Rb$_{4}$ScPu$_{3}$Se$_{8}$ (space group R$\bar{3}$m) was studied in r²SCAN+rVV10, where its mean Bader charge (Rb) equals 0.78 e, its mean Bader charge (Sc) equals 1.84 e, its mean Bader charge (Pu) equals 1.73 e and its mean Bader charge (Se) equals -1.27 e.
CsCdBr3 (space group P63/mmc) was studied in r²SCAN+rVV10, where its field gradient Vzz (Cs) equals 3.03 ×10²¹ V/m², its field gradient's asymmetry (Cs) equals 0.00, its quadrupole coupling size (Cs) equals 0.251 MHz, its highest NQR line (Cs) equals 0.054 MHz, its field gradient Vzz (Cd) equals -0.28 ×10²¹ V/m² and its field gradient's asymmetry (Cd) equals 0.00.
SnICl (space group Pnma) was studied in r²SCAN+rVV10 shifted to the HSE06 gap, where its refractive index at 589 nm (along a) equals 2.56, its refractive index at 589 nm (along b) equals 2.88 and its refractive index at 589 nm (along c) equals 2.62.
stillwellite-type PbBPO$_{5}$ was studied in DFT-r2SCAN, where its electron density of states mass equals 1.8 m_e, its effective density of conduction states at 300 K equals 5.8e+19 per cm³, its distance to the next conduction band equals 0.33 eV, its hole mass equals 2.2 m_e, its hole density of states mass equals 7.8 m_e and its effective density of valence states at 300 K equals 5.5e+20 per cm³.
Within DFT-r2SCAN, ScMnFe (space group Imma) is found to have a calculated band gap of 0.00 eV.
LiGeSbF$_{6}$ (space group P3) was studied in r²SCAN+rVV10, where its mean Bader charge (Li) equals 0.92 e, its mean Bader charge (Ge) equals 1.53 e, its mean Bader charge (Sb) equals 2.22 e and its mean Bader charge (F) equals -0.78 e.
CaNiGa2 (space group Cmcm) was studied in DFT-r2SCAN, where its nearest neighbours (Ni–Ga) equals 2.44 Å and its nearest neighbours (Ca–Ni) equals 2.85 Å.
ordered TiTe$_{0.5}$S$_{1.5}$ (space group Pm) was studied in r²SCAN+rVV10, where its interband ε2 (0.5 eV) equals 19, its interband ε2 (0.75 eV) equals 13, its interband ε2 (1 eV) equals 8.7, its interband ε2 (1.25 eV) equals 14, its interband ε2 (1.5 eV) equals 18 and its interband ε2 (2 eV) equals 9.9.
Li$_{3}$SrVN$_{3}$ (space group R$\bar{3}$) was studied in DFT-r2SCAN, where its mean Bader charge (Li) equals 0.86 e, its mean Bader charge (Sr) equals 1.48 e, its mean Bader charge (V) equals 1.46 e and its mean Bader charge (N) equals -1.84 e.
Within DFT-r2SCAN, Mg$_{6}$In$_{5}$Sb (space group P2/m) is found to have a states at the Fermi level per eV per atom of its element (In 5s) of 0.11, a states at the Fermi level per eV per atom of its element (In 5p) of 0.44, a states at the Fermi level per eV per atom of its element (Sb 5s) of 0.059 and a states at the Fermi level per eV per atom of its element (Sb 5p) of 0.32.
Ca$_{2}$Ni$_{3}$IrSb$_{4}$ (space group P$\bar{4}$m2) was studied in DFT-r2SCAN, where its unscreened plasma energy of free electrons equals 3.87 eV, its least unscreened plasma energy over polarisations equals 2.99 eV, its lowest plasmon equals 15.73 eV, its plasmonic quality −ε1/ε2 at 633 nm equals 0.22, its sunlight absorbed by an opaque piece equals 44 % and its daylight through a 10 nm film equals 41 %.
Mg$_{2}$NbRh$_{3}$ (space group P$\bar{3}$m1) was studied in DFT-r2SCAN, where its shear modulus equals 81.5 GPa, its Young's modulus equals 211 GPa, its Poisson ratio equals 0.29, its density equals 8.27 g/cm³, its hydrostatic bulk modulus equals 170 GPa and its universal anisotropy index equals 0.03.
Within DFT-r2SCAN, PbSbO$_{2}$I (space group Cmcm) is found to have a volume of 22.2 Å³ per atom.
Within DFT-r2SCAN, Y$_{2}$MgRu$_{2}$ (space group Immm) is found to have a field gradient Vzz (Ru) of 2.52 ×10²¹ V/m², a field gradient's asymmetry (Ru) of 0.52, a quadrupole coupling size (Ru) of 28.0 MHz and a highest NQR line (Ru) of 8.02 MHz.
Ba$_{2}$Ca$_{5}$ (space group R$\bar{3}$m) was studied in DFT-r2SCAN, where its electrons outside the atoms per formula unit equals 0.11.
Within r²SCAN+rVV10, LaTiBi3 (space group Pbcm) is found to have a states at Fermi level with spin-orbit coupling of 0.49 per eV per atom.
The 121Sb Mössbauer resonance in Ca$_{2}$La$_{4}$Sb$_{3}$N$_{2}$ (space group I4/mmm) was studied in r²SCAN+rVV10, where its mean isomer shift against InSb equals 1.45 mm/s.
Co$_{4}$Pt$_{5}$ (space group I4/mmm) was studied in DFT-r2SCAN, where its volume equals 13.6 Å³ per atom.
Within DFT-r2SCAN, Hf$_{2}$MoNi (space group P4/mmm) is found to have a field gradient Vzz (Hf) of 9.95 ×10²¹ V/m², a field gradient's asymmetry (Hf) of 0.00, a quadrupole coupling size (Hf) of 811 MHz, a highest NQR line (Hf) of 174 MHz, a field gradient Vzz (Mo) of 7.26 ×10²¹ V/m² and a field gradient's asymmetry (Mo) of 0.00.
Gd3YO6 (space group Cmc21) was studied in DFT-r2SCAN, where its calculated least direct gap equals 4.28 eV.
Ca3Fe2Zr2SiO12 (space group I41/acd) was studied in r²SCAN+U, where its bulk modulus equals 128 GPa.
Within r²SCAN+rVV10, In$_{3}$Se$_{2}$S$_{2}$ (space group C2/m) is found to have an elastic constant (C46) of 13.3 GPa.
VRh$_{2}$Pt$_{6}$ (space group C2/m) was studied in DFT-r2SCAN, where its plasma frequency equals 4.09 eV, its rms Fermi velocity equals 3.06 ×10⁵ m/s, its resistivity times mean free path equals 10.1 ×10⁻¹⁶ Ω m², its lowest plasma frequency equals 3.91 eV, its highest plasma frequency equals 4.34 eV and its resistivity times mean free path along best axis equals 9.62 ×10⁻¹⁶ Ω m².
Sr$_{2}$BiGaTe$_{5}$ (space group Cmc2$_{1}$) was studied in DFT-HSE06, where its calculated band gap equals 1.16 eV.
Within DFT-r2SCAN, Rb$_{4}$PoO$_{5}$ (space group P$\bar{1}$) is found to have a nearest neighbours (Po–O) of 2.04 Å and a nearest neighbours (Rb–O) of 2.74 Å.
Within r²SCAN+rVV10, C13H9Cl2N5 (space group P-1) is found to have an electrons per atom (filled shells, Cl 3p) of 5.0 and a band centre from the valence band top (filled shells, Cl 3p) of -3.54 eV.
MnPd$_{2}$Cu$_{2}$Au (space group Pmc2$_{1}$) was studied in DFT-r2SCAN, where its formation energy equals -0.23 eV per atom.
Ag$_{3}$PdBr$_{2}$Cl$_{6}$ (space group C2/m) was studied in DFT-r2SCAN, where its volume equals 23.9 Å³ per atom.
Within DFT-r2SCAN, TiCoPt$_{6}$ (space group P4/mmm) is found to have an absorption of a small sphere in water (400 to 700 nm) of 7.7 μm²/μm³ and an absorption of a small sphere in water (700 to 1350 nm) of 2.7 μm²/μm³.
Within DFT-r2SCAN, terlinguaite (Hg$_{2}$OCl) is found to have a mean Bader basin volume (Hg) of 21.8 Å³, a mean Bader basin volume (O) of 12.7 Å³ and a mean Bader basin volume (Cl) of 26.6 Å³.
Within DFT-HSE06, Na$_{3}$Y$_{3}$HfS$_{8}$ (space group R$\bar{3}$m) is found to have a calculated least direct gap of 2.91 eV, a calculated band gap with spin-orbit coupling of 2.85 eV and a calculated least direct gap with spin-orbit coupling of 2.85 eV.
Within DFT-r2SCAN, V$_{6}$AuGe (space group Pm$\bar{3}$) (remark: metallic, and in good metals electrons carry most of the heat) is found to have a bulk over shear modulus of 1.74, a longitudinal sound speed of 5.55 km/s, a transverse sound speed of 3.17 km/s, a mean sound speed of 3.52 km/s, a Debye temperature of 433 K and a minimum lattice thermal conductivity of 1.1 W/(m K).